First-principles data

DFT (r2SCAN) predicts that Nb<sub>2</sub>CH [P3m1] has a net magnetic moment μ of 0.00 Bohr magnetons per atom. r²SCAN+U predicts that KNi<sub>2</sub>O<sub>4</sub> (potassium nickel oxide) [R-3m] has a net magnetic moment μ of 0.00 Bohr magnetons per atom. DFT (r2SCAN) predicts that the Sc-Ni-Sn compound ScNi<sub>2</sub>Sn [P6<sub>3</sub>/mmc] has a calculated bandgap energy of 0.00 eV. DFT (r2SCAN) predicts that the Rb-Ca-Bi compound RbCaBi [P4/nmm] has an atomic volume of 43.0 Å^3/atom. DFT-PBE gives KU<sub>2</sub>Se<sub>6</sub> (potassium uranium selenide) [Immm] a net magnetic moment μ of 0.44 Bohr magnetons per atom. DFT (r2SCAN) predicts that Sc4MgAl8 [I4/m] has an atomic volume of 18.5 Å^3/atom. hybrid DFT (HSE06) gives Rb<sub>2</sub>CuRhBr<sub>6</sub> (rubidium copper rhodium bromide) [Fm-3m] a calculated smallest valence-to-conduction band separation at the same k-point of 1.46 eV. PBEsol against the same mixture predicts that BaSrZr2O6 [Imm2] (compare: mixture) has an E(compound) − E(competing-phase mixture) in PBEsol of 10 meV atom⁻¹.